r2SCAN meta-GGA run on GdInBi in Cmcm finished: magnetic moment = 0.0 μB per atom
r2SCAN+rVV10 run on Ag2 Ge1 Te4 Zn1 in I-42m, no. 121 finished: magnetic moment = 0.0 μB per atom
r2SCAN meta-GGA run on BaTiSe3 in Pna21 finished: magnetic moment = 0.0 μB per atom
r2SCAN meta-GGA run on Be1 U1 in Cmcm, no. 63 finished: magnetic moment = 0.0 μB per atom
r2SCAN meta-GGA run on Li2Be5H12 in P-4 finished: magnetic moment = 0.0 μB per atom
r2SCAN meta-GGA run on Cu3 Ni1 Sb2 in P-4m2, no. 115 finished: magnetic moment = 0.0 μB per atom
r2SCAN meta-GGA run on Pd3 Zn1 in Pm-3m, no. 221 finished: magnetic moment = 0.0 μB per atom
r2SCAN+D4 run on γ-aluminum oxyhydroxide in Cmc21, no. 36 finished: magnetic moment = 0.0 μB per atom
r2SCAN meta-GGA run on AgTiO2F in Pnma finished: magnetic moment = 0.0 μB per atom
DFT (PBE) run on K3LuCl6 in R3 finished: magnetic moment = 0.0 μB per atom
r2SCAN meta-GGA run on Au1 F3 Pb1 in Pnma, no. 62 finished: magnetic moment = 0.0 μB per atom
r2SCAN meta-GGA run on N6 Ta1 U2 W1 in P-1, no. 2 finished: magnetic moment = 0.0 μB per atom
HSE06 hybrid DFT run on LiGdO2 in P21/c finished: magnetic moment = 0.0 μB per atom
DFT (PBEsol) run on NbSCl in R3m finished: magnetic moment = 0.0 μB per atom
r2SCAN+D4 run on ordered PtSe0.25S0.75 in P-4m2, no. 115 finished: magnetic moment = 0.0 μB per atom
r2SCAN meta-GGA run on Ra2YAuO6 in Fm-3m finished: magnetic moment = 0.0 μB per atom
r2SCAN meta-GGA run on HoInH in P4/mmm (remark: 4f moments left out) finished: magnetic moment = 0.2 μB per atom
r2SCAN+rVV10 run on Al1 Fe1 H1 O4 in C2/m, no. 12 finished: magnetic moment = 0.0 μB per atom
DFT (PBE) run on Gd2CS in P63/mmc finished: magnetic moment = 3.5 μB per atom
DFT (PBEsol) run on F5 K1 Ti1 in Imma, no. 74 finished: magnetic moment = 0.0 μB per atom
DFT (PBE) run on Bi6 Li1 Mn6 in P-62m, no. 189 finished: magnetic moment = 1.7 μB per atom
r2SCAN+U run on F4 Mn1 Na4 O1 in P3m1, no. 156 finished: magnetic moment = 0.0 μB per atom
DFT (PBE) run on Cu2Sb-type MnZnSb in P4/nmm, no. 129 finished: magnetic moment = 0.8 μB per atom
PBE+D3 run on RhO(OH) (rhodium oxyhydroxide) in Pmn21, no. 31 finished: magnetic moment = 0.0 μB per atom
r2SCAN+U run on Mn1 O3 Ra1 in P63/mmc, no. 194 finished: magnetic moment = 0.0 μB per atom
r2SCAN+rVV10 run on LiAg2SI in Fmm2 finished: magnetic moment = 0.0 μB per atom
r2SCAN+D3 run on graphite (carbon) in P63/mmc, no. 194 finished: magnetic moment = 0.0 μB per atom
r2SCAN meta-GGA run on Mn1 Pd2 Sn3 in P-4m2, no. 115 finished: magnetic moment = 0.7 μB per atom
r2SCAN+rVV10 run on Ba2Fe2O5 (dibarium ferrite) in C2, no. 5 finished: magnetic moment = 0.0 μB per atom
r2SCAN+rVV10 run on Cl1 N1 Zr2 in P-3m1, no. 164 finished: magnetic moment = 0.0 μB per atom
vdW-DF3-opt2 run on Br5 Nb1 O3 W1 in P1, no. 1 finished: magnetic moment = 0.0 μB per atom
r2SCAN+U run on Cd3 Cr2 O6 in C2/m, no. 12 finished: magnetic moment = 0.0 μB per atom